DFT results

crystal & space group & method & result \\
\hline
hexagonal Al$_3$AuHf$_3$NiPd & P-6 & DFT (r2SCAN) & interband ε2 (0.5 eV) 31; interband ε2 (0.75 eV) 36; interband ε2 (1 eV) 35; interband ε2 (1.25 eV) 37; interband ε2 (1.5 eV) 28; interband ε2 (2 eV) 22 \\
hexagonal InNdRh & P-62m & DFT (r2SCAN) & interband ε2 (0.5 eV) 99; interband ε2 (0.75 eV) 58; interband ε2 (1 eV) 32; interband ε2 (1.25 eV) 27; interband ε2 (1.5 eV) 18; interband ε2 (2 eV) 17 \\
Ti4GaSi7 & I-4m2 & DFT (r2SCAN) & interband ε2 (0.5 eV) 33; interband ε2 (0.75 eV) 36; interband ε2 (1 eV) 36; interband ε2 (1.25 eV) 31; interband ε2 (1.5 eV) 23; interband ε2 (2 eV) 27 \\
orthorhombic Pd$_2$Pt$_5$Sb & Pbam & DFT (r2SCAN) & interband ε2 (3 eV) 13; interband ε2 (5 eV) 6.4 \\
monoclinic AsGeSc$_4$Se$_2$ & P2/m & DFT (r2SCAN) & interband ε2 (0.5 eV) 1.7; interband ε2 (0.75 eV) 1.6; interband ε2 (1 eV) 3.8; interband ε2 (1.25 eV) 7.5; interband ε2 (1.5 eV) 9.2; interband ε2 (2 eV) 12 \\
Pd6Zn5In & Cmmm & DFT (r2SCAN) & interband ε2 (3 eV) 8.7; interband ε2 (5 eV) 7.8 \\
tetragonal Ni$_2$SrZn$_2$ & I4/mmm & DFT (r2SCAN) & interband ε2 (0.5 eV) 46; interband ε2 (0.75 eV) 26; interband ε2 (1 eV) 28; interband ε2 (1.25 eV) 30; interband ε2 (1.5 eV) 26; interband ε2 (2 eV) 20 \\
orthorhombic AuBa$_3$Bi$_3$ & Imm2 & r²SCAN+rVV10 & interband ε2 (0.5 eV) 19; interband ε2 (0.75 eV) 13; interband ε2 (1 eV) 14; interband ε2 (1.25 eV) 9.7; interband ε2 (1.5 eV) 12; interband ε2 (2 eV) 16 \\
LaCo2P2 & P4/nmm & DFT (r2SCAN) & interband ε2 (3 eV) 11; interband ε2 (5 eV) 9.6 \\
orthorhombic Ga$_2$GeSrZn & Imm2 & DFT (r2SCAN) & interband ε2 (3 eV) 19; interband ε2 (5 eV) 6.2 \\
orthorhombic AuMgO$_6$Pt$_2$ & Cmmm & DFT (r2SCAN) & interband ε2 (0.5 eV) 5.6; interband ε2 (0.75 eV) 1.0; interband ε2 (1 eV) 0.60; interband ε2 (1.25 eV) 0.60; interband ε2 (1.5 eV) 0.68; interband ε2 (2 eV) 0.62 \\
tetragonal AuGa$_5$Mg & P4/mmm & DFT (r2SCAN) & interband ε2 (3 eV) 12; interband ε2 (5 eV) 2.5 \\